DFT results

DFT (PBE) predicts that Co7PtPd6 in No. 123 (external pressure of 16 GPa) has an average DOS within approximately ±0.4 eV of the Fermi level of 1.117 states/eV per atom, a spin polarization around the Fermi energy of -67.15 % and a max. atomic spin moment ms of 1.819 μB.

DFT (PBEsol) gives Ta6CN5 in No. 10 (external pressure of 3 GPa) an average DOS within approximately ±0.4 eV of the Fermi level of 0.374 states/eV per atom.

DFT (PBEsol) gives Ta3VW2N6 in No. 25 an average DOS within approximately ±0.4 eV of the Fermi level of 0.342 states/eV per atom.

DFT (PBEsol) gives HfZrN2 in No. 12 (atomic ordering with R-3m symmetry) an average DOS within approximately ±0.4 eV of the Fermi level of 0.306 states/eV per atom and an energy relative to the ordered C2 structure of -2.960 meV/atom.